Simulation summary

Within PW91, hexagonal AuMgPt<sub>4</sub> [P-6, No. 174] (remark: doubtful: it includes the strain energy of another functional's geometry) is found to have a formation energy of -0.31 eV/atom.

rhombohedral HgScF<sub>4</sub> [R-3m, No. 166] was studied in SevenNet-0 (machine-learned potential), where its formation energy equals -2.83 eV/atom.

rhombohedral AuGaTe<sub>2</sub> [R-3m, No. 166] was studied in PBEsol, where its formation energy equals -0.08 eV/atom.

Within PBE, orthorhombic MnVC<sub>2</sub> [Amm2, No. 38] (remark: doubtful: it includes the strain energy of another functional's geometry) is found to have a formation energy of 0.21 eV/atom.